DFT results

Crystal  Space group  Theory  Remark  Formation enthalpy [eV per atom]
Cr4In  I4/m  DFT-HSE06  -  1.11
ordered Mg0.4Zn0.6S0.2Te0.8  #160  DFT-PBEsol  -  -0.57
YKSeS  #12  r2SCAN+D3(BJ)  doubtful: it includes the strain energy of another functional's geometry  -2.14
Pb2Ge3SeTe4  #44  DFT-PBEsol  -  -0.18
ordered Rh3As1.5P0.5  #42  DFT-PBEsol  -  -0.52
IrAuTe2  #166  WC  doubtful: it includes the strain energy of another functional's geometry  -0.01
lutetium(III) selenide (Lu2Se3)  #167  r2SCAN+SOC  -  -2.07
Co8Mo  #139  DFT-PBEsol  -  0.04
ZnRh5  #65  SCAN+rVV10  doubtful: it includes the strain energy of another functional's geometry  -0.07
RhCu5  Cmmm  DFT (LDA)  doubtful: it includes the strain energy of another functional's geometry  0.04
Rh2Ta  #65  optB88-vdW  -  -0.59
PbPdBaSi2  #107  OFR2  -  -0.43
ZnSrS2O8  #164  DFT-HSE06  -  -1.89
Au2MgCaBa  #119  PET-OMAD-S (machine-learned potential)  -  -0.58
LaZnInGa2  Imm2  DFT-HSE06  -  -0.52
Rh9TiTa2  #164  DFT-r2SCAN  -  -0.66
Sc2GaAl  Fm-3m  DFT-HSE06  -  -0.55
FeSbS  #31  WC  doubtful: it includes the strain energy of another functional's geometry  -0.36
Cs2CdGeCl6  Fm-3m  DFT-r2SCAN  -  -1.63
MoRe2TaP4  #156  SCAN  -  -0.40
cadmium metastannate (CdSnO3)  #161  optB86b-vdW  doubtful: it includes the strain energy of another functional's geometry  -1.63
YCuIn5  P4/mmm  DFT-r2SCAN  -  -0.30
ordered Ga0.5Al1.5NSb  #35  r2SCAN+D3(BJ)+SOC  -  -0.39
BeHg2MgTe4  #115  PET-OMat-S (machine-learned potential)  -  -0.34